| formula | case | functional | remark | result |
|---|---|---|---|---|
| β-Si3N4(0001) with 6.0 NH2 and 6.0 NH per nm² | N atom (in H7HfIN3Si; bonded to H, Si and Hf) of the adsorbed product of the step Hf-N-H* + SiH2I2 → Hf-N-SiH2I* + HI (earlier: HfCl4 binds at N-H and loses Cl as HCl, then NH3 replaces the grafted group's Cl with NH2, releasing HCl (three times)), coverage 0.67 per nm² | HSE06 ΔSCF on r2SCAN+rVV10 geometries | not checked against measurements; the product may have lower forms | XPS chemical shift of N 1s vs. N bonded to 3 H in NH$_{3}$(g) -4.61 eV |
| α-quartz SiO$_{2}$(0001) with a geminal silanol density of 9.7 nm⁻² | N atom (in C12H31N4W; bonded to C and W; N-C 1.43 Å, N-W 1.76 Å) of reacted W(NtBu)2(NMe2)2 (turned into C12H31N4W (with H from the slab, on O)), adsorbed at a surface density of 0.70 × 10¹⁴ per cm² | r2SCAN ΔSCF on r2SCAN+rVV10 geometries | not checked against measurements; other products may be lower | core-level N 1s binding-energy shift (relative to N bonded to C and W in gaseous W(NtBu)2(NMe2)2) 0.00 eV; initial-state part of the N 1s shift (relative to N bonded to C and W in gaseous W(NtBu)2(NMe2)2) 0.63 eV; final-state (screening) part of the N 1s shift (relative to N bonded to C and W in gaseous W(NtBu)2(NMe2)2) -0.63 eV |
| hydroxylated (-111) surface of monoclinic HfO$_{2}$ with 2.3 terminal and 2.3 bridging OH groups per nm² | N atom (in C10H24MoN3; bonded to C and Mo) of the adsorbed product of the step O-H* + Mo(NtBu)2(NMe2)2 → O-Mo(NtBu)2(NMe2)* + HNMe2, adsorbed at a surface density of 0.76 × 10¹⁴ per cm² | r2SCAN ΔSCF on r2SCAN+rVV10 geometries | not checked against measurements; the product may have lower forms | core-level N 1s binding-energy shift (relative to N bonded to C and Mo in gaseous Mo(NtBu)2(NMe2)2) 0.55 eV; initial-state part of the N 1s shift (relative to N bonded to C and Mo in gaseous Mo(NtBu)2(NMe2)2) 1.50 eV; final-state (screening) part of the N 1s shift (relative to N bonded to C and Mo in gaseous Mo(NtBu)2(NMe2)2) -0.95 eV |
| (2×2)-O/Ru(0001) (0.25 ML, hcp hollow) | N atom (bonded to H, C and N; donating an H bond to O) of intact adsorbed 1,2,4-triazole, adsorbed at a surface density of 0.99 × 10¹⁴ per cm² | PBEsol ΔSCF on r2SCAN+rVV10 geometries | not checked against measurements | core-level N 1s binding-energy shift (relative to N bonded to H, C and N in gaseous triazole, after adding the adsorbate-free surface's work function) -1.60 eV |